a-SiO2 with 4.1 surface OH sites per nm², etch step (*O)2SiF2 + CH2F2(g) → (*O)SiF3 + *OCH2F (CH2F2 breaking the Si-O back bond; once the site has reacted with 1 HF), central Si with r(Si–F) = 1.57, 1.58 Å and r(Si–O) = 1.60, 1.61 Å before reaction, scissile bond 1.61 Å, A_cell = 1.45 nm² by r2SCAN+rVV10 (remark: one patch of a glass that a learned potential made; one site of one small amorphous model; the surface is metastable, as it has a lower form; charges from the smooth valence density) => total Bader charge of the atoms that came from the gas (at the transition state) -0.07 e, total Bader charge of the atoms that came from the gas (with the products adsorbed) -0.25 e